Computed values

[r2SCAN+rVV10] Cl₆CoTi (space group R3, #146) (remark: doubtful): reciprocal of the direction-averaged inverse hole effective mass = 4.647 m0
[DFT-PBE] GePb₄SeTe₄ (space group R3m, #160), (0001) plane strained biaxially by +0.8% (remark: doubtful): reciprocal of the direction-averaged inverse hole effective mass = 0.077 m0
[GLLB-SC] SnGeS2 (space group Pmn21), +5.4% shear strain between [001] and [100]: reciprocal of the direction-averaged inverse hole effective mass = 0.369 m0
[DFT-r2SCAN] Cd₂Mg₅O₇ (space group C2/m, #12): reciprocal of the direction-averaged inverse hole effective mass = 1.476 m0
[DFT-r2SCAN] zinc-blende AsGa: reciprocal of the direction-averaged inverse hole effective mass = 0.117 m0; vs measured: hole mass = 0.48 m_e (density-of-states)
[DFT-r2SCAN] BaFe₂O₆Ti (space group R3, #146), uniaxial [0001] strain of +2%, laterally clamped: reciprocal of the direction-averaged inverse hole effective mass = 1.710 m0, largest single-site spin moment (m_max) = 3.957 μ_B, elastic strain energy = 3.057 meV/atom, uniaxial normal stress (compression negative) = 4.487 GPa
[GFN1-xTB (tight binding)] GeN₄Si₂ (space group Pm, #6): reciprocal of the direction-averaged inverse hole effective mass = 1.967 m0
[rev-vdW-DF2] HfGeTe4 (space group Cmc21): reciprocal of the direction-averaged inverse hole effective mass = 0.383 m0
[GLLB-SC] Cd4P6ICl (space group C2), +1.6% biaxial strain in the (010) plane, other dimensions held: reciprocal of the direction-averaged inverse hole effective mass = 0.582 m0
[vdW-DF-cx] SrLaGaO4 (space group I4mm), -1.5% biaxial strain in the (110) plane (remark: doubtful): reciprocal of the direction-averaged inverse hole effective mass = 2.148 m0
[DFT-PBE] BiLiO₆Ti₂ (space group R3, #146), (0001) plane strained biaxially by +1.5%: reciprocal of the direction-averaged inverse hole effective mass = 2.038 m0
[rev-vdW-DF2] ordered Hg₀.₅Zn₀.₅S (space group P3̄m1, #164): reciprocal of the direction-averaged inverse hole effective mass = 0.174 m0
[WC] NaReO4 (space group I41/a), +3.6% biaxial strain in the (001) plane (remark: doubtful): reciprocal of the direction-averaged inverse hole effective mass = 3.229 m0
[DFT (LDA)] ordered W₀.₅Mo₀.₅SeTe (space group P6̄m2, #187), (0001) plane strained biaxially by +1.2%: reciprocal of the direction-averaged inverse hole effective mass = 0.915 m0, elastic strain energy = 3.531 meV/atom, average in-plane stress (σ_xx + σ_yy)/2 (tensile > 0) = 2.345 GPa
[rev-vdW-DF2] SnGeS4 (space group P-3m1), +1.12% shear strain between [11-20] and [0001] (remark: doubtful): reciprocal of the direction-averaged inverse hole effective mass = 0.971 m0
[DFT (LDA)] lanarkite-type MoO₅Pb₂: reciprocal of the direction-averaged inverse hole effective mass = 1.949 m0
[DFT-PBEsol] O₂Sn (space group P6₂22, #180) (remark: doubtful): reciprocal of the direction-averaged inverse hole effective mass = 6.417 m0
[DFT-PBE] vacancy-ordered double perovskite Rb2TeCl6 (space group Fm-3m), -1.2% biaxial strain in the (001) plane (remark: doubtful): reciprocal of the direction-averaged inverse hole effective mass = 2.151 m0
[PBE+D3(BJ)] Sb₃ScSe₄Te₂ (space group R3m, #160), uniaxial [0001] strain of +2%, laterally clamped (remark: doubtful: the gap is so narrow that the bands may be inverted): reciprocal of the direction-averaged inverse hole effective mass = 0.158 m0
[DFT-PBEsol] hexagonal GaP, (101̄0)-plane biaxial strain: +1.6%, cell clamped out of plane: reciprocal of the direction-averaged inverse hole effective mass = 0.222 m0, elastic strain energy = 6.540 meV/atom, average in-plane stress (σ_xx + σ_yy)/2 (tensile > 0) = 3.156 GPa; vs measured: unstrained GaP (F-43m): hole mass = 0.5 m_e (298 K)
[vdW-DF-C09] monoclinic Br₆K₂Sn, (001) plane strained biaxially by -1.5% (remark: doubtful): reciprocal of the direction-averaged inverse hole effective mass = 3.490 m0
[DFT-PBEsol] Ba₂O₆SnTi (space group Amm2, #38), uniaxial strain ∥ [001]: +0.5% (remark: doubtful): reciprocal of the direction-averaged inverse hole effective mass = 1.128 m0
[PBE+D3(BJ)] ordered GaSe₀.₅S₀.₅ (space group P6₃mc, #186), uniaxial strain ∥ [11̄00]: +2%: reciprocal of the direction-averaged inverse hole effective mass = 0.302 m0, elastic strain energy = 2.435 meV/atom, uniaxial normal stress (compression negative) = 1.804 GPa
[GLLB-SC] GeN₂OSi (space group Cm, #8), (001)-plane biaxial strain: -1.5%, cell clamped out of plane (remark: doubtful): reciprocal of the direction-averaged inverse hole effective mass = 2.508 m0